Task: estimate the transition-state theory on r²SCAN+rVV10 result for trimethylgallium adsorbed on clean Mo(110) (10 Pa gas pressure, 1.12 nm² cell) (remark: a lower, reacted state exists).
Answer: log10(equilibrium coverage) of the molecularly adsorbed species at 250 °C, as a fraction of sites and with reactions neglected 0.0

Task: estimate the transition-state theory on optB88-vdW//r²SCAN+rVV10 result for MoCl5 adsorbed on amorphous Si3N4 with surface densities of 4.3 NH2 and 4.3 NH per nm² (10 Pa gas pressure, 1.16 nm² cell) (remark: not checked against measurements; includes a surface proton's move; one patch of a glass that a learned potential made; the slab has a lower form).
Answer: log10(equilibrium coverage) of the molecularly adsorbed species at 250 °C, as a fraction of sites and with reactions neglected 0.0

Task: estimate the transition-state theory on r²SCAN+rVV10 result for MoOCl4 adsorbed on hydroxylated monoclinic ZrO2(-111), with 4.5 bridging OH per nm² (1.33 nm² cell, gas at 10 Pa) (remark: not checked against measurements; includes a rearrangement of the surface).
Answer: log10(equilibrium coverage) of the molecularly adsorbed species at 250 °C, as a fraction of sites and with reactions neglected 0.0

Q: What does transition-state theory on rev-vdW-DF2//r²SCAN+rVV10 give for MoO2Cl2 adsorbed on a full inhibitor layer of methanesulfonic acid (bound by MeSO3H + OH* → CH3SO3* + H2O; 3.4 per nm²), less one molecule per cell, on amorphous SiO2 surface bearing 4.1 OH groups per nm² (10 Pa gas pressure, 1.45 nm² cell) (remark: not checked against measurements; one patch of a glass that a learned potential made; the slab has a lower form; with estimated vibrations)?
A: The log10(equilibrium coverage) of the molecularly adsorbed species at 400 °C, as a fraction of sites and with reactions neglected is -8.9.

Task: estimate the transition-state theory on optB88-vdW//r²SCAN+rVV10 result for bis(tert-butylimido)bis(dimethylamido)molybdenum adsorbed on a full inhibitor layer of butanal (bound by butanal → C4H7O* + ½ H2; 5.6 per nm²), less one molecule per cell, on bare TiN(100) (1.78 nm² cell, gas at 10 Pa) (remark: not checked against measurements; with estimated vibrations).
Answer: log10(equilibrium coverage) of the molecularly adsorbed species at 250 °C, as a fraction of sites and with reactions neglected -6.3

Q: What does transition-state theory on rev-vdW-DF2//r²SCAN+rVV10 give for tetrakis(dimethylamido)hafnium adsorbed on a full inhibitor layer of butylamine (bound by BuNH2 + OH* → C4H10N* + H2O; 4.2 per nm²), less one molecule per cell, on amorphous HfO2 with 6.7 OH per nm² (1.19 nm² cell, gas at 10 Pa) (remark: not checked against measurements; one patch of a glass that a learned potential made; the adsorbed precursor has a lower state, perhaps behind a barrier; with estimated vibrations)?
A: The log10(equilibrium coverage) of the molecularly adsorbed species at 250 °C, as a fraction of sites and with reactions neglected is -8.8.

Task: estimate the transition-state theory on r²SCAN+rVV10 result for HfCl4 adsorbed on a full inhibitor layer of butylphosphonic acid (bound by BuPO3H2 → PC4H10O3* + ½ H2; 5.4 per nm²), less one molecule per cell, on clean W(110) (10 Pa gas pressure, 1.48 nm² cell) (remark: not checked against measurements; the adsorbed precursor has a lower state, perhaps behind a barrier; the reference layer relaxed to a lower form; with estimated vibrations).
Answer: log10(equilibrium coverage) of the molecularly adsorbed species at 250 °C, as a fraction of sites and with reactions neglected -8.4

Task: estimate the transition-state theory on optB88-vdW//r²SCAN+rVV10 result for MoO2Cl2 adsorbed on a full inhibitor layer of acetylacetone (enol) (bound by Hacac + OH* → C5H7O2* + H2O; 2.0 per nm²), less one molecule per cell, on amorphous TiO2 surface bearing 4.1 OH groups per nm² (10 Pa gas pressure, 1.46 nm² cell) (remark: not checked against measurements; a better pose may have been missed; one patch of a glass that a learned potential made; with estimated vibrations).
Answer: log10(equilibrium coverage) of the molecularly adsorbed species at 400 °C, as a fraction of sites and with reactions neglected -5.0

Task: estimate the transition-state theory on rev-vdW-DF2//r²SCAN+rVV10 result for MoCl5 adsorbed on H/Ru(0001) (θ = 1 ML, fcc hollows) (10 Pa gas pressure, 1.01 nm² cell) (remark: not checked against measurements; another reaction may be faster; crowded by its periodic images; the adsorbed molecule is an ion).
Answer: log10(equilibrium coverage) of the molecularly adsorbed species at 250 °C, as a fraction of sites and with reactions neglected -7.6

Task: estimate the transition-state theory on r²SCAN+rVV10 result for methoxo(methyl)bis(methylcyclopentadienyl)hafnium adsorbed on a full inhibitor layer of acetic acid (bound by AcOH → C2H3O2* + ½ H2; 6.7 per nm²) on clean Cu(111) (10 Pa gas pressure, 1.48 nm² cell) (remark: not checked against measurements; with estimated vibrations).
Answer: log10(equilibrium coverage) of the molecularly adsorbed species at 250 °C, as a fraction of sites and with reactions neglected -10.0

Q: What does transition-state theory on HSE06-D3(BJ)//r²SCAN+rVV10 give for MoO2Cl2 adsorbed on a full inhibitor layer of 1-octanethiol (bound by OctSH + OH* → C8H17S* + H2O; 4.5 per nm²), less one molecule per cell, on amorphous Al2O3 surface bearing 7.2 OH groups per nm² (10 Pa gas pressure, 1.11 nm² cell) (remark: not checked against measurements; one patch of a glass that a learned potential made; the slab has a lower form; with estimated vibrations)?
A: The log10(equilibrium coverage) of the molecularly adsorbed species at 400 °C, as a fraction of sites and with reactions neglected is -4.3.

Task: estimate the transition-state theory on ωB97M-V//r²SCAN+rVV10 result for SiHCl3 adsorbed on hydrogen-terminated silicon (110) surface with one H atom on each topmost Si (10 Pa gas pressure, 1.25 nm² cell) (remark: not checked against measurements).
Answer: log10(equilibrium coverage) of the molecularly adsorbed species at 250 °C, as a fraction of sites and with reactions neglected -9.2